Within binary-encounter-Bethe (BEB) theory on G0W0 levels//ωB97X-D3(BJ), gaseous WFCl3 (name: trichlorofluorotungsten) (remark: not checked against measurements) is found to have a peak total electron-impact ionization cross section of 16.0 Å² and an electron energy at the peak of the ionization cross section of 74 eV. gaseous RhCp(vtms) (name: (cyclopentadienyl)(vinyltrimethylsilane)rhodium) was studied in binary-encounter-Bethe (BEB) theory on Hartree-Fock orbitals with an ωB97M-V threshold (remark: not checked against measurements), where its peak total electron-impact ionization cross section equals 33.2 Å² and its electron energy at the peak of the ionization cross section equals 74 eV. gaseous PH2(SiH3) (name: (silyl)phosphine) was studied in binary-encounter-Bethe (BEB) theory on G0W0 levels//ωB97X-D3(BJ) (remark: this method missed its lab check), where its peak total electron-impact ionization cross section equals 9.42 Å². Within binary-encounter-Bethe (BEB) theory on Hartree-Fock orbitals with an ωB97M-V threshold, gaseous Ni(allyl)(hfac) (name: (allyl)(hexafluoroacetylacetonato)nickel) (remark: not checked against measurements; its ionization threshold is unsure) is found to have a peak total electron-impact ionization cross section of 24.0 Å² and an electron energy at the peak of the ionization cross section of 108 eV.